Computed values

[r2SCAN+rVV10//rev-vdW-DF2] MoO2(acac)2 adsorbed on Mo(110) precovered with 9.1 CO per nm², 1.75 nm² cell, acac: acetylacetonate (remark: the same calculation in rev-vdW-DF2 missed its lab check on clean surfaces): adsorption energy ΔE_ads (exothermic negative) = -4.39 eV
[LAK on r2SCAN geometries] Ga₂O₃ with an amorphous structure, Ga atom (bonded to 4 O; 3.65 Å from the defect) at an O vacancy with one H 2.1 Å away (charge -1; as H on metal; the missing O was bonded to 3 Ga; the metals nearest to the vacant site are Ga at 1.4 Å, Ga at 1.6 Å, Ga at 2.2 Å, Ga at 3.2 Å and Ga at 3.6 Å) (remark: such values missed their lab check; a learned potential made the glass; metals trap two of the electrons; the sign means little, as η is near 1): C_Q(⁷¹Ga) = 16.9 MHz
[optB88-vdW//rev-vdW-DF2] AlH₃ adsorbate on the Al/Ru-terminated RuAl(110) facet (remark: the same calculation in rev-vdW-DF2 missed its lab check on binding energies): harmonic ΔG_ads at 200 °C, 10 Pa = -2.53 eV, harmonic ΔG_ads at 300 °C, 10 Pa = -2.30 eV, harmonic ΔG_ads at 400 °C, 10 Pa = -2.08 eV
[r2SCAN+rVV10//rev-vdW-DF2] H abstraction from NH₃* forming NH₂* and H* on Ir(211) functionalized with 1.6 acac per nm², 1.82 nm² cell, acac: acetylacetonate (remark: the same calculation in rev-vdW-DF2 missed its lab check on clean surfaces' barriers; the layer has a lower arrangement that the search missed; counts from the reactant's rearranged layer; the search may have missed a lower arrangement of the layer): Ea,rev (from separately adsorbed products) = 1.69 eV
[r2SCAN molecular dynamics] self-supported h-BN sheet one atomic layer thick, recoil ejection of N from the surface, outermost surface N, 3-fold coordinated to B, one run after a 20.66 eV kick straight out along the normal, lateral cell area 4.06 nm², 0 K: mag. moment on the N (atomic spheres, 3.23 fs) = 0.00 Bohr magnetons, mag. moment on the N (atomic spheres, 6.7 fs) = 0.00 Bohr magnetons, mag. moment on the N (atomic spheres, 10.05 fs) = 0.00 Bohr magnetons, mag. moment on the N (atomic spheres, 15.08 fs) = 0.00 Bohr magnetons, mag. moment on the N (atomic spheres, 21.88 fs) = 0.02 Bohr magnetons, mag. moment on the N (atomic spheres, 29.51 fs) = 1.59 Bohr magnetons
[r2SCAN+rVV10] aminated monoclinic HfO₂(001) with 3.8 bridging NH₂ and 3.8 bridging OH per square nanometre, band of the bend of OH bonded to two Hf (the 3rd highest in wavenumber of 3 such; 2 modes per cell) at the reacting site after the step N-H* + MoO2Cl2 → N-MoO2Cl* + HCl, in-plane cell area of 1.1 nm² (remark: not checked against measurements; the product may have lower forms): integrated IR absorption intensity per cell, polarised along the surface normal = 30 km/mol
[DD-r2SCAN] elemental silicon-I, Fᵢ-Oᵢ, total magnetic moment 1 μB for q = 0 and 0 μB for q = -1, metastable configuration at q = -1 (remark: one charge is never the lowest (negative U); one charge would lose its carrier to a band; such values missed their lab check): spectral width of the emission at T = 0 K (h⁺ capture, initial q = -1) = 0.15 eV
[r2SCAN-D4/SMD//B3LYP-D4 with no outer waters and a literature proton hydration energy] the aqueous equilibrium [Y(C2HO4)(H2O)6]²⁺ + H2O ⇌ [Y(C2O4)(H2O)7]⁺ + H⁺, ligand, in any protonation state: oxalate (remark: the same calculation in ωB97M-V/SMD missed its lab check; the method's mean absolute error on like measurements is 4.0 log units): pKa value at 25 °C = 1.2
[RPBE on r2SCAN geometries] RuTi (Pm-3m), Rh migration by the vacancy mechanism, on Ru's site, paired with a vacancy of Ru (remark: the same calculation in r2SCAN missed its lab check; an upper bound): Ea for diffusion at constant cv = 3.83 eV
[rev-vdW-DF2] unmodified TiN (100) surface, ordered monolayer of the phosphonic acid C7H9O3P (R-PO(OH)2 → RPO3H* + ½ H2, R = benzyl), surface density 3.2 molecules per nm², 2 in each cell (remark: this kind of calculation missed its lab check; such changes were mostly too negative): ΔWF upon coating = 0.45 eV
[HSE] α-aluminum(III) oxide, Ga(Al)-V(O), charge +1, spin 1/2, about C1 symmetry, nucleus: Al with 5 O at 1.78 to 1.96 Å, 2.88 Å from the atom with the most spin (remark: this charge is never the stable one): aluminum-27 nuclear quadrupole coupling eQV_zz/h = 5.60 MHz, EFG asymmetry parameter η = 0.14, spin-up minus spin-down electron count in the atom's Voronoi cell = 0.078 electrons, local s-channel spin population (PAW-sphere projection) = 0.002 electrons, net p-electron spin within the atom's projector augmented-wave sphere = 0.006 electrons, atomic d spin population ρd (PAW sphere) = 0.005 electrons
[RPBE//r2SCAN+rVV10] W(110) clean surface, reaction SiCl4 → SiCl3* + Cl* (dissociative adsorption), A = 1.13 nm² per surface cell (remark: not checked against measurements): reactant adsorption energy (negative if bound) = 0.65 eV, reaction energy for the lowest-energy site found, from separated reactants to product = -1.78 eV
[PBEsol on r2SCAN geometries] nickel monoaluminide (NiAl) (Pm3̄m, No. 221), vanadium-for-Al substitution (remark: not checked against measurements): dissolution energy of V with elemental bulk V and Al as reference states = 1.30 eV
[harmonic transition-state theory on optB88-vdW//rev-vdW-DF2] the reaction Si3H8* → SiH3SiH2SiH2* + H* on Co/Si-terminated CoSi(100) precovered with 0.6 iPr-dad per nm², 1.56 nm² cell, iPr-dad: 1,4-diisopropyl-1,4-diazabutadiene (remark: the same calculation in rev-vdW-DF2 missed its lab check on clean surfaces' barriers): log10 of the reactive uptake coefficient at 300 °C, excluding site blocking by the layer = 0.0
[HSE] wurtzite gallium mononitride (P6₃mc, No. 186), Ta(Ga) center, charge +1, spin 1/2, about Cs symmetry, nucleus: Ta with 4 N at 1.98 to 2.05 Å, part of the defect and with the most spin (remark: transition-metal guests' couplings missed their lab check; the orbital term is left out, and may be large; the isotropic part lacks core polarization; in a test radical the isotropic part was over 25% off the all-electron value): axial component b of the ¹⁸¹Ta hyperfine tensor (A∥ = A_iso + 2b) = 58.6 MHz
[HSE] Ga3AlP4 (P-43m), bismuth incorporated on the aluminum sublattice, atomically ordered alloy: zero-phonon transition energy for hole capture by the q = 0 defect = 1.23 eV, structural relaxation energy after a defect of charge 0 captures a hole = 0.14 eV, mean energy of the phonons coupled to hole capture by a centre of charge 0 = 37 meV, lower bound on the HR factor for hole capture at charge 0 = 3.7, classical NMP hole-capture barrier (initial charge state 0) = 2.20 eV, PL band maximum ħω_max for radiative capture of a VBM hole in charge state 0 = 1.09 eV
[HSE06 on r2SCAN+rVV10 geometries] antipolar o-ZrO₂ (100) film (Pbca, freestanding, 6 cation layers thick), top and bottom surfaces each with 1 H₂O added per 27 Å², Miller indices of the 10.1 × 5.3 × 5.1 Å cell (remark: the same calculation in r2SCAN+rVV10 missed its lab check; the bare film is only metastable): total-energy change on adsorption per H₂O added to the pristine slab (negative if stabilizing) = -1.659 eV
[r2SCAN+rVV10] periodic (110) heterostructure of alternating BaTiO₃ and BaSnO₃ perovskite layers, 2 and 2 cation planes in turn, stress-free, space group Pma2, pseudocubic axes a ≤ b (remark: not checked against measurements; the cell is polar, so this may be a frozen ferroelectric's response): polarization estimated from nominal ionic charges = 12.2 μC/cm2
[r2SCAN+rVV10] a single B adatom on bare tetragonal W2N(001), of the β-Mo2N type (remark: this method missed its lab check on barriers; the adatom is metastable, as it's lower once it enters or rearranges the surface; it may sink or react before it hops; the slab's magnetism may be an artefact; the surface is metastable, as it has a lower form): adatom migration barrier for hopping in the most favorable direction = 2.339 eV
[r²SCAN] a-InGaO (In:Ga = 1:1), Ga atom (with a share of the trapped electrons; neighbours O at 1.86, 1.89 and 1.95 Å; nearest metal In at 2.95 Å; 1.62 Å from the defect) at an O vacancy (charge 0; the missing O was bonded to 2 In and 1 Ga; nearest metals Ga at 1.6 Å, In at 2.0 Å, In at 2.3 Å, In at 3.6 Å and In at 3.7 Å) (remark: not checked against measurements; a learned potential made the glass; with the core hole its sign may differ): ΔEB(Ga 1s, initial state) with respect to the pristine-film Ga average = 0.25 eV, ΔEB(Ga 1s, initial state) with respect to the same site in the defect-free cell = 0.33 eV
[harmonic transition-state theory on rev-vdW-DF2] Rh(CH₂CHCH₂)(CO)* dissociating into Rh(CH₂CHCH₂)* and CO* on Si-terminated RhSi (MnP type) (011) (indexed with b < a < c) precovered with 15.2 Si per square nanometre, in-plane cell area 1.58 nm² (remark: this method missed its lab check on clean surfaces' barriers; the surface itself rearranges): log10 of the forward rate constant in s⁻¹ at 200 °C = 9.3, log10 of the forward rate constant in s⁻¹ at 300 °C = 10.1, log10 of the forward rate constant in s⁻¹ at 400 °C = 10.6, log10(k_rev/s⁻¹) at 300 °C, per site at unit coverages = 9.8
[rev-vdW-DF2] C2 adsorbed on Rh(211) precovered with 3.7 CHC per nm², 1.07 nm² cell (remark: this method missed its lab check on clean surfaces): formation energy (reference species: CH₄(g), H₂(g)) = 3.58 eV, shift in adsorption energy vs. the clean surface (positive if weaker) = 1.14 eV
[RPBE] Fe_1 on Ag(100) (remark: the same calculation in r2SCAN+rVV10 missed its lab check on metal adatoms): energy of adsorption from the free atom (negative for stable adsorption) = -2.030 eV
[HSE06 on r2SCAN+rVV10 geometries] polar orthorhombic (Pca21) ZrO2 with La on 6.25% of the cation sites, compensating vacancies on 1.56% of the O sites and uncompensated vacancies on 3.12% of the O sites, stress-free, one quasi-random Zr30La2O61 cell, uniform polarization reversal through the tetragonal structure (remark: not checked against measurements; the tetragonal structure is distorted; the reversed state isn't stable): ΔE‡ to reach the t phase = 10.0 meV per formula unit